DFT results

Within PBEsol, Ca2HfZrSbP3 in No. 6 is found to have a bulk elastic modulus of 79 GPa.
AlBN2 in No. 31 was studied in PET-OMAD-S (machine-learned potential), where its bulk elastic modulus equals 255 GPa.
Within MACE-MPA-0 (machine-learned potential), MnPd5 in No. 123 (remark: not the ground state) is found to have a bulk elastic modulus of 143 GPa.
Within CHGNet 0.3.0 (machine-learned potential), BaVO2 in No. 166 (remark: not the ground state) is found to have a bulk elastic modulus of 97 GPa.
CuGa3Sb2Te2 in No. 115 was studied in PET-OMAD-S (machine-learned potential), where its bulk elastic modulus equals 51 GPa.
Within SevenNet-l3i5 (machine-learned potential), InAl3Bi4 in P3m1 is found to have a bulk elastic modulus of 36 GPa.
Within HSE06, NbRhIr2 in No. 123 is found to have a bulk elastic modulus of 334 GPa.
Within PBEsol, CaSn2Te3 in P-3m1 is found to have a bulk elastic modulus of 45 GPa.
BiSbIn2S6 in No. 6 was studied in PET-OMat-S (machine-learned potential), where its bulk elastic modulus equals 32 GPa.
Within PBEsol, Mn2WCo3Pt3Ni3 in No. 2 is found to have a bulk elastic modulus of 238 GPa.
Within SevenNet-l3i5 (machine-learned potential), Ag3Sn4 in No. 166 is found to have a bulk elastic modulus of 61 GPa.
Within MEAM (force field), Mn3Ni in Pm-3m is found to have a bulk elastic modulus of 147 GPa.
Within PBEsol, ReCoB2 in No. 38 is found to have a bulk elastic modulus of 346 GPa.
ZrPtNi4 in No. 216 was studied in PBEsol, where its bulk elastic modulus equals 227 GPa.
V2CuCS2 in No. 156 was studied in PET-OMAD-S (machine-learned potential), where its bulk elastic modulus equals 164 GPa.
Ag2CdGeS2Se2 in No. 42 was studied in SevenNet-l3i5 (machine-learned potential), where its bulk elastic modulus equals 48 GPa.
Within PBEsol, Sc2ZnGa in No. 123 is found to have a bulk elastic modulus of 86 GPa.
YGaSe2 in R-3m was studied in WC, where its bulk elastic modulus equals 45 GPa.
Ag2BiAsO6 in C2 was studied in SevenNet-0 (machine-learned potential), where its bulk elastic modulus equals 76 GPa.
Within rVV10, Hf2SnPtS8 in P3m1 is found to have a bulk elastic modulus of 42 GPa.
W2MoNi in No. 123 was studied in HSE06, where its bulk elastic modulus equals 287 GPa.
Within PET-OMat-S (machine-learned potential), Y3Zn2Ga in No. 123 is found to have a bulk elastic modulus of 58 GPa.
SnAsSe in No. 52 was studied in rVV10, where its bulk elastic modulus equals 25 GPa.
Within PET-MAD-S 1.6 (machine-learned potential), HfZrCN in No. 187 is found to have a bulk elastic modulus of 218 GPa.
Within PBEsol, LiInO2 in P3m1 is found to have a bulk elastic modulus of 105 GPa.
Within SevenNet-0 (machine-learned potential), CaZnO2 in No. 141 is found to have a bulk elastic modulus of 119 GPa.
Within PBEsol, InYAl in No. 194 is found to have a bulk elastic modulus of 74 GPa.
Li2BaSe2 in No. 139 was studied in PBEsol, where its bulk elastic modulus equals 41 GPa.
Within PET-OMAD-S (machine-learned potential), Ti3CN2 in No. 164 is found to have a bulk elastic modulus of 264 GPa.
Within PET-MAD-S 1.6 (machine-learned potential), Rb2NaInI4 in No. 10 is found to have a bulk elastic modulus of 13 GPa.
Hg5SSe4 in I-4m2 was studied in PET-MAD-S 1.6 (machine-learned potential), where its bulk elastic modulus equals 47 GPa.
AgHgInS3 in No. 8 was studied in PET-OMat-S (machine-learned potential), where its bulk elastic modulus equals 50 GPa.